Computed values

- CoPdP(100) [#129], 7.1 Å film: DFT-LDA work function 5.12 eV
- Sc₂Se, slab model of the (100) surface, about 7 Å thick, with In for the outermost Sc: HSEsol (remark: doubtful) work function 4.48 eV